Calculated properties

crystal  space group  case  theory  remark  result
wurtzite AlN  -  defect pair of yttrium replacing aluminum and a hydrogen interstitial defect, charge 0, spin 1/2, about Cs symmetry, nucleus: N with 4 Al at 1.89 to 1.93 Å and 1 H at 2.04 Å, 2.04 Å from the atom with the most spin, mean of 2 alike  r2SCAN on HSE06 geometries  this charge is never the stable one  CQ(¹⁴N) 0.32 MHz; spin-up minus spin-down electron count in the atom's Voronoi cell 0.089 electrons
wurtzite GaN  P63mc  Ca on Ga's site next to Mg on Ga's site, charge 0, spin 1, about C1 symmetry, nucleus: N with 2 Ga at 1.93 Å, 1 Mg at 2.09 Å and 1 Ca at 2.23 Å, with the most spin  r2SCAN on HSE06 geometries  -  CQ(¹⁴N) 4.13 MHz; spin-up minus spin-down electron count in the atom's Voronoi cell 0.722 electrons
h-BN  P63/mmc  B on N's site next to Mg on B's site, at the measured lattice, charge 0, spin 1/2, about C1 symmetry, nucleus: N with 3 B at 1.45 to 1.47 Å, 2.52 Å from the atom with the most spin  r2SCAN on HSE06 geometries  the sign means little, as η is near 1  CQ(¹⁴N) 0.27 MHz